Computed values

Crystal & Symmetry & Theory & Result \\
\hline
K2SiSeS2 & C2/m, No. 12 & r²SCAN+rVV10 shifted to the HSE06 gap & n∞ 1.94; high-frequency dielectric constant 3.78; refractive index at 589 nm 2.00; optical anisotropy Δn in the long-wavelength limit 0.127; birefringence at a wavelength of 589 nm 0.151; Abbe number 22 \\
Fr2Te5 & C2/m & r²SCAN+rVV10 shifted to the HSE06 gap & n∞ 3.16; high-frequency dielectric constant 10.0; refractive index at 589 nm 3.99; optical anisotropy Δn in the long-wavelength limit 0.305; birefringence at a wavelength of 589 nm 2.797; direct absorption edge (α = 1 μm⁻¹) 1.29 eV \\
AgPS3 & C2/m & r²SCAN shifted to the HSE06 gap & n∞ 2.40; high-frequency dielectric constant 5.76; refractive index at 589 nm 2.56; optical anisotropy Δn in the long-wavelength limit 0.222; birefringence at a wavelength of 589 nm 0.291; direct absorption edge (α = 1 μm⁻¹) 2.67 eV \\
TiSrSiO5 & C2/c, No. 15 & r²SCAN shifted to the HSE06 gap & n∞ 1.95; high-frequency dielectric constant 3.79; refractive index at 589 nm 2.00; optical anisotropy Δn in the long-wavelength limit 0.177; birefringence at a wavelength of 589 nm 0.204; Abbe number 25 \\
YHS & P-6m2, No. 187 & r²SCAN shifted to the HSE06 gap & n∞ 2.58; high-frequency dielectric constant 6.68; refractive index at 589 nm 2.73; optical anisotropy Δn in the long-wavelength limit 0.025; birefringence at a wavelength of 589 nm 0.049; direct absorption edge (α = 1 μm⁻¹) 3.07 eV \\
MoLi4O5 & P-1, No. 2 & r²SCAN shifted to the HSE06 gap & n∞ 2.12; high-frequency dielectric constant 4.48; refractive index at 589 nm 2.19; optical anisotropy Δn in the long-wavelength limit 0.145; birefringence at a wavelength of 589 nm 0.174; Abbe number 20 \\
WO5Se & Cc, No. 9 & r²SCAN shifted to the HSE06 gap & n∞ 2.12; high-frequency dielectric constant 4.50; refractive index at 589 nm 2.20; optical anisotropy Δn in the long-wavelength limit 0.190; birefringence at a wavelength of 589 nm 0.218; Abbe number 20 \\
C7H8AuBrN2 & P-1, No. 2 & r²SCAN+rVV10 shifted to the HSE06 gap & n∞ 1.86; high-frequency dielectric constant 3.47; refractive index at 589 nm 1.91; optical anisotropy Δn in the long-wavelength limit 0.154; birefringence at a wavelength of 589 nm 0.169; Abbe number 23 \\
Hf2ON2 & P1 & r²SCAN shifted to the HSE06 gap & n∞ 2.48; high-frequency dielectric constant 6.14; refractive index at 589 nm 2.57; optical anisotropy Δn in the long-wavelength limit 0.016; birefringence at a wavelength of 589 nm 0.016; Abbe number 20 \\
NiY6I10 & P-1, No. 2 & r²SCAN+rVV10 shifted to the HSE06 gap & n∞ 2.74; high-frequency dielectric constant 7.49; refractive index at 589 nm 2.16; optical anisotropy Δn in the long-wavelength limit 0.127; birefringence at a wavelength of 589 nm 0.338; direct absorption edge (α = 1 μm⁻¹) 0.99 eV \\
Cs2RbCdF5 & Immm & r²SCAN shifted to the HSE06 gap & n∞ 1.51; high-frequency dielectric constant 2.27; refractive index at 589 nm 1.52; optical anisotropy Δn in the long-wavelength limit 0.008; birefringence at a wavelength of 589 nm 0.008; Abbe number 74 \\
C10H10N4O6Zn & P21/c, No. 14 & r²SCAN+rVV10 shifted to the HSE06 gap & n∞ 1.76; high-frequency dielectric constant 3.08; refractive index at 589 nm 1.79; optical anisotropy Δn in the long-wavelength limit 0.358; birefringence at a wavelength of 589 nm 0.386; Abbe number 31 \\
Al2HgBr8 & C2/m, No. 12 & r²SCAN+rVV10 shifted to the HSE06 gap & n∞ 1.89; high-frequency dielectric constant 3.58; refractive index at 589 nm 1.96; optical anisotropy Δn in the long-wavelength limit 0.073; birefringence at a wavelength of 589 nm 0.083; Abbe number 18 \\
Co11CuO16 & P2/m, No. 10 & r²SCAN+U shifted to the HSE06 gap & n∞ 2.48; high-frequency dielectric constant 6.17; refractive index at 589 nm 2.83; optical anisotropy Δn in the long-wavelength limit 0.025; birefringence at a wavelength of 589 nm 0.167; direct absorption edge (α = 1 μm⁻¹) 2.24 eV \\
Al2Ca3Sb4 & C2/c, No. 15 & r²SCAN+rVV10 shifted to the HSE06 gap & n∞ 3.24; high-frequency dielectric constant 10.5; refractive index at 589 nm 4.17; optical anisotropy Δn in the long-wavelength limit 0.238; birefringence at a wavelength of 589 nm 0.390; direct absorption edge (α = 1 μm⁻¹) 1.74 eV \\
half-Heusler NiTiGe & - & r²SCAN shifted to the HSE06 gap & n∞ 4.37; high-frequency dielectric constant 19.1; refractive index at 589 nm 5.66; direct absorption edge (α = 1 μm⁻¹) 1.85 eV; theoretical blueshift of the absorption onset from the bandgap 1.00 eV; direct absorption edge (α = 10 μm⁻¹) 1.86 eV \\